{"formula": "Cd2AsBr", "sg": "P3m1", "case": "(11-20) surface, 9.0 Å film", "xc": "PBE+D3", "valence band maximum below the vacuum level [eV]": 5.1}
{"formula": "parascandolaite (MgKF3)", "case": "neutral lithium at an interstitial site, 40-atom cell, chemical potentials of the pure elements", "xc": "r2SCAN+rVV10", "ΔEf [eV]": 3.9}
{"formula": "GaAs", "xc": "LDA", "polycrystalline longitudinal elastic wave velocity vl [km/s]": 4.996, "transverse wave speed cT in a polycrystalline solid [km/s]": 2.916, "Debye temperature from elastic wave velocities [K]": 342.6, "measured": "longitudinal speed of sound 5.12 km/s, transverse speed of sound 3.35 km/s (single crystal, 300 K, piezoelectrically active shear mode), Debye temperature 344 K (cubic)"}
{"formula": "Ge4Si", "sg": "I-4m2", "case": "Mn substituting for Si, 1 in 6", "xc": "r2SCAN+rVV10", "net spin magnetic moment per cell [μ_B]": 3, "maximum local spin moment [μ_B]": 3.626}